Calculated properties

r²SCAN+rVV10 predicts that tetragonal Th$_{2}$GeSe (No. 141) has a formation energy from the elements of -1.40 eV/atom.